Formula  Symmetry  Theory  Result
tetragonal YMg$_{4}$Eu$_{3}$  No. 123  DFT (PBEsol)  C$_{13}$ 24.37 GPa; C$_{33}$ 36.82 GPa; C$_{44}$ 33.65 GPa; largest atomic spin magnetic moment 6.936 μ_B; ν$_{VRH}$ 0.245
trigonal IrLiS$_{2}$  No. 164  DFT-LDA  C$_{13}$ 41.38 GPa; C$_{33}$ 93.47 GPa; C$_{44}$ 34.83 GPa; ν$_{VRH}$ 0.259; v$_{L}$ (polycrystal) 4.542 km s⁻¹; shear sound speed (polycrystalline) 2.589 km s⁻¹
WRu2Zn  P4/mmm  DFT (PBEsol)  C$_{13}$ 196.8 GPa; C$_{33}$ 341.7 GPa; C$_{44}$ 120.5 GPa; ν$_{VRH}$ 0.337; v$_{L}$ (polycrystal) 5.319 km s⁻¹; shear sound speed (polycrystalline) 2.638 km s⁻¹
rhombohedral LiLaSe2 (lithium lanthanum selenide)  R-3m  DFT (PBEsol)  C$_{13}$ 24.61 GPa; C$_{33}$ 51.54 GPa; C$_{44}$ 17.37 GPa; ν$_{VRH}$ 0.281; v$_{L}$ (polycrystal) 3.658 km s⁻¹; shear sound speed (polycrystalline) 2.019 km s⁻¹